Computed values

bare (111) face of copper, reaction tBuCOOH → C5H9O2* + H* (by C-H scission; tBuCOOH = pivalic acid), 0.88 nm² surface unit cell, gas-phase pressure of 10 Pa; transition-state theory on r2SCAN+rVV10 (remark: this method missed its lab check on sticking probabilities; with estimated vibrations); log10 of the prefactor of the reaction from the adsorbed state in s⁻¹ (250 °C): 12.8; log10 of the rate constant of the reaction from the adsorbed state in s⁻¹ (250 °C): -0.7
amorphous Al2O3 with 7.2 OH per nm², reaction MoCl5 → MoCl4* + Cl* at a full inhibitor layer of pivalic acid (bound by tBuCOOH + OH* → C5H9O2* + H2O; 3.6 per nm²), 1.11 nm² cell, gas at 10 Pa; transition-state theory on r2SCAN+rVV10 (remark: not checked against measurements; from a constrained structure, not a true saddle; one patch of a glass that a learned potential made; the slab has a lower form; with estimated vibrations); log10 of the prefactor of the reaction from the adsorbed state in s⁻¹ (400 °C): 10.3; log10 of the rate constant of the reaction from the adsorbed state in s⁻¹ (400 °C): -15.9
TiN(100) (clean surface), reaction RuO4 → RuO3* + O* at a full inhibitor layer of butanethiol (bound by BuSH → C4H9S* + ½ H2; 5.6 per nm²), 1.78 nm² surface unit cell, gas-phase pressure of 10 Pa; transition-state theory on r2SCAN+rVV10 (remark: not checked against measurements; a surface atom is drawn up, over an unknown barrier; from a constrained structure, not a true saddle; other bonds change too; the inhibitors move aside, over an unknown barrier; the reference layer relaxed to a lower form; the top may be a constrained point on the way into the layer; with estimated vibrations); log10 of the prefactor of the reaction from the adsorbed state in s⁻¹ (250 °C): 12.1; log10 of the rate constant of the reaction from the adsorbed state in s⁻¹ (250 °C): -1.1
a-SiO2 slab with 4.1 surface OH per nm², reaction [C6H5N]H* + MoO2Cl2 → [C6H5N]MoO2Cl* + HCl at a full inhibitor layer of aniline (bound by aniline + OH* → C6H6N* + H2O; 3.4 per nm²), 1.45 nm² surface unit cell, gas-phase pressure of 10 Pa; transition-state theory on r2SCAN+rVV10 (remark: not checked against measurements; one patch of a glass that a learned potential made; the slab has a lower form; with estimated vibrations); log10 of the prefactor of the reaction from the adsorbed state in s⁻¹ (400 °C): 12.4; log10 of the rate constant of the reaction from the adsorbed state in s⁻¹ (400 °C): -0.2